DFT results

Calculations on tetragonal CuPt3Sr2Sb4 (space group P-4m2) with r2SCAN meta-GGA yield an absorption cross section per particle volume (C_abs/V) for a small sphere immersed in water, 400 to 700 nm of 22 μm²/μm³ and an absorption cross section per particle volume (C_abs/V) for a small sphere immersed in water, 700 to 1350 nm of 7.5 μm²/μm³.

With r2SCAN meta-GGA, we obtain for NbV2W2 (space group R-3m) an absorption cross section per particle volume (C_abs/V) for a small sphere immersed in water, 400 to 700 nm of 12 μm²/μm³ and an absorption cross section per particle volume (C_abs/V) for a small sphere immersed in water, 700 to 1350 nm of 4.1 μm²/μm³.

Calculations on cubic Nb3SrBa4O12 (space group Im-3m) with r2SCAN meta-GGA yield an absorption cross section per particle volume (C_abs/V) for a small sphere immersed in water, 400 to 700 nm of 0.36 μm²/μm³ and an absorption cross section per particle volume (C_abs/V) for a small sphere immersed in water, 700 to 1350 nm of 3.0 μm²/μm³.

Calculations on cubic SnCuAg2 (space group F-43m) with r2SCAN meta-GGA yield an absorption cross section per particle volume (C_abs/V) for a small sphere immersed in water, 400 to 700 nm of 13 μm²/μm³ and an absorption cross section per particle volume (C_abs/V) for a small sphere immersed in water, 700 to 1350 nm of 6.1 μm²/μm³.

With r2SCAN meta-GGA, we obtain for rhombohedral Be9Nb2Hf (space group R-3m) an absorption cross section per particle volume (C_abs/V) for a small sphere immersed in water, 400 to 700 nm of 14 μm²/μm³ and an absorption cross section per particle volume (C_abs/V) for a small sphere immersed in water, 700 to 1350 nm of 4.7 μm²/μm³.

Calculations on tetragonal Ga4Ag8Sr (space group I4/mmm) with r2SCAN meta-GGA yield an absorption cross section per particle volume (C_abs/V) for a small sphere immersed in water, 400 to 700 nm of 15 μm²/μm³ and an absorption cross section per particle volume (C_abs/V) for a small sphere immersed in water, 700 to 1350 nm of 3.4 μm²/μm³.

With r2SCAN meta-GGA, we obtain for tetragonal Sc2La2O (space group P4/mmm) an absorption cross section per particle volume (C_abs/V) for a small sphere immersed in water, 400 to 700 nm of 21 μm²/μm³ and an absorption cross section per particle volume (C_abs/V) for a small sphere immersed in water, 700 to 1350 nm of 5.5 μm²/μm³.

With r2SCAN+rVV10, we obtain for monoclinic Ir2La6SeS3 (space group C2/m) an absorption cross section per particle volume (C_abs/V) for a small sphere immersed in water, 400 to 700 nm of 8.8 μm²/μm³ and an absorption cross section per particle volume (C_abs/V) for a small sphere immersed in water, 700 to 1350 nm of 14 μm²/μm³.

Calculations on orthorhombic Ag5SrSe4 (space group Immm) with r2SCAN meta-GGA yield an absorption cross section per particle volume (C_abs/V) for a small sphere immersed in water, 400 to 700 nm of 7.2 μm²/μm³ and an absorption cross section per particle volume (C_abs/V) for a small sphere immersed in water, 700 to 1350 nm of 11 μm²/μm³.

With r2SCAN meta-GGA, we obtain for orthorhombic CuPt2Ba2 (space group Immm) an absorption cross section per particle volume (C_abs/V) for a small sphere immersed in water, 400 to 700 nm of 16 μm²/μm³ and an absorption cross section per particle volume (C_abs/V) for a small sphere immersed in water, 700 to 1350 nm of 6.1 μm²/μm³.

Calculations on La2Ir2In3 (space group C2/m) with r2SCAN meta-GGA yield an absorption cross section per particle volume (C_abs/V) for a small sphere immersed in water, 400 to 700 nm of 14 μm²/μm³ and an absorption cross section per particle volume (C_abs/V) for a small sphere immersed in water, 700 to 1350 nm of 6.1 μm²/μm³.

With r2SCAN meta-GGA, we obtain for BaCu2Al5 (space group Immm) an absorption cross section per particle volume (C_abs/V) for a small sphere immersed in water, 400 to 700 nm of 9.7 μm²/μm³ and an absorption cross section per particle volume (C_abs/V) for a small sphere immersed in water, 700 to 1350 nm of 4.5 μm²/μm³.

With r2SCAN meta-GGA, we obtain for MgRu5Al6 (space group Immm) an absorption cross section per particle volume (C_abs/V) for a small sphere immersed in water, 400 to 700 nm of 17 μm²/μm³ and an absorption cross section per particle volume (C_abs/V) for a small sphere immersed in water, 700 to 1350 nm of 5.4 μm²/μm³.

With r2SCAN meta-GGA, we obtain for monoclinic Cu2Sc2P3 (space group C2/m) an absorption cross section per particle volume (C_abs/V) for a small sphere immersed in water, 400 to 700 nm of 13 μm²/μm³ and an absorption cross section per particle volume (C_abs/V) for a small sphere immersed in water, 700 to 1350 nm of 3.9 μm²/μm³.

With r2SCAN meta-GGA, we obtain for tetragonal Sn2Sc2Y2O (space group I4/mmm) an absorption cross section per particle volume (C_abs/V) for a small sphere immersed in water, 400 to 700 nm of 17 μm²/μm³ and an absorption cross section per particle volume (C_abs/V) for a small sphere immersed in water, 700 to 1350 nm of 6.3 μm²/μm³.

Calculations on orthorhombic Zn2Ir3La3 (space group Cmcm) with r2SCAN meta-GGA yield an absorption cross section per particle volume (C_abs/V) for a small sphere immersed in water, 400 to 700 nm of 13 μm²/μm³ and an absorption cross section per particle volume (C_abs/V) for a small sphere immersed in water, 700 to 1350 nm of 5.0 μm²/μm³.

Calculations on rhombohedral AlGa2AgSc4 (space group R-3m) with r2SCAN meta-GGA yield an absorption cross section per particle volume (C_abs/V) for a small sphere immersed in water, 400 to 700 nm of 15 μm²/μm³ and an absorption cross section per particle volume (C_abs/V) for a small sphere immersed in water, 700 to 1350 nm of 4.3 μm²/μm³.

With r2SCAN meta-GGA, we obtain for monoclinic Au2GeP2 (space group C2/m) an absorption cross section per particle volume (C_abs/V) for a small sphere immersed in water, 400 to 700 nm of 11 μm²/μm³ and an absorption cross section per particle volume (C_abs/V) for a small sphere immersed in water, 700 to 1350 nm of 5.4 μm²/μm³.

With r2SCAN meta-GGA, we obtain for tetragonal Ga2RuCoLa (space group I-4m2) an absorption cross section per particle volume (C_abs/V) for a small sphere immersed in water, 400 to 700 nm of 17 μm²/μm³ and an absorption cross section per particle volume (C_abs/V) for a small sphere immersed in water, 700 to 1350 nm of 5.0 μm²/μm³.

Calculations on tetragonal AgPd2Mn (space group P4/mmm) with r2SCAN meta-GGA yield an absorption cross section per particle volume (C_abs/V) for a small sphere immersed in water, 400 to 700 nm of 14 μm²/μm³ and an absorption cross section per particle volume (C_abs/V) for a small sphere immersed in water, 700 to 1350 nm of 6.8 μm²/μm³.

With r2SCAN meta-GGA, we obtain for NiAs-type aluminium arsenide an absorption cross section per particle volume (C_abs/V) for a small sphere immersed in water, 400 to 700 nm of 7.9 μm²/μm³ and an absorption cross section per particle volume (C_abs/V) for a small sphere immersed in water, 700 to 1350 nm of 1.5 μm²/μm³.

Calculations on monoclinic CuPd4Ta (space group C2/m) with r2SCAN meta-GGA yield an absorption cross section per particle volume (C_abs/V) for a small sphere immersed in water, 400 to 700 nm of 10 μm²/μm³ and an absorption cross section per particle volume (C_abs/V) for a small sphere immersed in water, 700 to 1350 nm of 3.9 μm²/μm³.

With r2SCAN meta-GGA, we obtain for monoclinic PtPd8Ge2 (space group C2/m) an absorption cross section per particle volume (C_abs/V) for a small sphere immersed in water, 400 to 700 nm of 18 μm²/μm³ and an absorption cross section per particle volume (C_abs/V) for a small sphere immersed in water, 700 to 1350 nm of 4.2 μm²/μm³.

With r2SCAN meta-GGA, we obtain for SrPt2InGe (space group P4/nmm) an absorption cross section per particle volume (C_abs/V) for a small sphere immersed in water, 400 to 700 nm of 28 μm²/μm³ and an absorption cross section per particle volume (C_abs/V) for a small sphere immersed in water, 700 to 1350 nm of 6.2 μm²/μm³.